Simulation summary

compound, space group, case, method, remark, result, experiment
NbAsP, #8, -, DFT (PBEsol), -, length of lattice vector a 9.098 Å; b lattice parameter 3.306 Å; cell parameter along the c axis 13.39 Å; ρ_calc 6.607 g/cm³; mean nearest-neighbor separation 2.514 Å; conventional unit-cell parameter β 97.02 degrees, -
Si4GeC3, #156, -, rSCAN, doubtful: it includes the strain energy of another functional's geometry, ΔE_mix vs. P63mc SiC and P63mc SiGe 295.4 meV/atom, -
1T-PtSSe, -, "atomically thin sheet, layer count 4", PBE+D3(BJ), -, cleaving energy 0.75 J/m^2, -
NiFe(10-11) slab, #166, 4.3 Å thick film, DFT (PBEsol), -, "near-Fermi-level density of states (DOS, window half-width ≈ 0.2 eV) 1.209 states/eV per atom; electron spin polarization in an energy window around E_F -68.80 %; largest local magnetic moment (spin contribution) 2.774 μ_B", -
ordered GaTe0.5S0.5, #160, -, PBEsol+D3, -, directional harmonic mean hole mass ⟨1/m_h*⟩⁻¹ 0.384 m0, -
InGa2PAs2(11-20) slab, #156, 6.2 Å thick film, DFT (r2SCAN), -, EA 4.66 eV, -
GeBiInTe4, #160, "atomically thin sheet, layer count 2", rVV10, doubtful, EA 4.67 eV, -
CsCd4As3(11-20) slab, #166, 4.5 Å thick film, DFT (PBEsol), -, EA 2.79 eV, -
In3P2As, #156, "V_In[0] (next to 1 As and 3 P), 24-atom supercell, referenced to the pure elements", DFT (r2SCAN), doubtful: it includes the strain energy of another functional's geometry, formation energy 4.37 eV, -
Pb3SSeTe, #156, "Bi_Te, 1/4 substitution", DFT (PBE), -, calculated widest gap in the density of states around E_F 0.256 eV; calculated energy gap between occupied and unoccupied states 0.000 eV, -
Ge2Sb2Te5, Cm, -, PET-MAD-S 1.6 (machine-learned potential), -, atomic volume 31.9 Å³ per atom, -
L10 NiPt, -, -, AM05, -, net spin moment 0.54 μB/atom, "NiPt (disordered, Fm-3m): saturation moment per atom 0.25 μB (disordered, vibrating sample magnetometer)"
Zn2AsBr(11-20) slab, #160, 6.1 Å thick film, PBE+D3, -, calculated band-gap energy 1.53 eV, -
In2GaAlAs4(010) slab, #8, 10.5 Å thick film, DFT (PBE), -, EA 4.13 eV, -
LaBO3(010) slab, #62, 10.2 Å thick film, SevenNet-l3i5 (machine-learned potential), -, surface energy σ 1.07 J/m^2, -
NiSi2, -, "slab cut parallel to the (111) plane, ≈12 Å thick, Si → Ti substitution at the outermost Si sites", revPBE, -, largest local magnetic moment (spin contribution) 0.282 μ_B, -
ordered YAl0.5In2.5, #139, -, DFT (PBE), -, polycrystalline P-wave velocity 3.687 km/s; polycrystalline transverse sound velocity 1.980 km/s; Debye temperature from elastic wave velocities 227.5 K, -
GaAlNAs, R3m, "(11-20) surface, 3.5 Å film", DFT (PBEsol), -, EA 3.26 eV, -
Mg2Hg2Se2TeS, #6, -, DFT (PBE), -, ρ_calc 5.440 g/cm³; mean nearest-neighbor separation 2.606 Å; length of lattice vector a 7.497 Å; b lattice parameter 4.384 Å; cell parameter along the c axis 7.562 Å; conventional unit-cell parameter β 109.5 degrees, -
Ga5AlP6, #156, "Ga_P[0] (site 2 of 6), supercell size: 36 atoms", DFT (PBE), doubtful, net μ_spin per cell 0.118 μ_B; largest local magnetic moment (spin contribution) 0.009 μ_B, -
α-MgH2(001) slab, #136, 12.0 Å thick film, PBE+D3, -, EA 1.88 eV, -
SiGe5, #4, -, PET-OMat-S (machine-learned potential), -, formation enthalpy 0.16 eV atom⁻¹, -
AlIn5P2As3Sb, #1, "V_P[0] (next to 1 Al and 3 In), 36-atom supercell, referenced to the pure elements", DFT (r2SCAN), doubtful, formation energy 2.97 eV, -
NaNCO, #160, "V_N[0], supercell size: 52 atoms", DFT (r2SCAN), -, average outward relaxation of the first-neighbor shell around the defect -0.371 Å; maximum change in position of a host atom 0.371 Å, -
wurtzite AlSb(11-20) slab, -, 10.9 Å thick film, DFT (r2SCAN), doubtful: it includes the strain energy of another functional's geometry, surface energy σ 0.59 J/m^2, -
RuPtAl2, #225, -, DFT (LDA), -, "near-Fermi-level density of states (DOS, window half-width ≈ 0.4 eV) 0.362 states/eV per atom", -
γ-Ni2SiO4, -, "Al_Ni, 1/8 substitution", vdW-DF-C09, -, net μ_spin per cell 13 μ_B; largest local magnetic moment (spin contribution) 1.520 μ_B, -
GeBiSbTe4, #160, "atomically thin sheet, 1L", optB88-vdW, doubtful: it includes the strain energy of another functional's geometry, formation enthalpy -0.09 eV atom⁻¹, -
AlN, F-43m, "(110) surface, 6.2 Å film", revPBE+D3(BJ), -, ionization potential (IP) 5.56 eV, "AlN (P63mc): ionisation energy 9.5 eV (air-exposed epitaxial film, unchanged after sputter and anneal, synchrotron ARUPS)"
ScIn3O6, #7, -, DFT (r2SCAN), doubtful, directional harmonic mean hole mass ⟨1/m_h*⟩⁻¹ 1.694 m0, -
LaY, R3m, "(11-20) surface, 3.7 Å film", rev-vdW-DF2, -, "near-Fermi-level density of states (DOS, window half-width ≈ 0.2 eV) 2.590 states/eV per atom", -
YGaInN3, #8, -, MACE-MPA-0+D3(BJ) (machine-learned potential), -, Hill shear modulus 41.26 GPa; Young's modulus (Voigt–Reuss–Hill average) 111.6 GPa; maximum phonon frequency at Γ (simulation cell) 601.0 cm⁻¹, -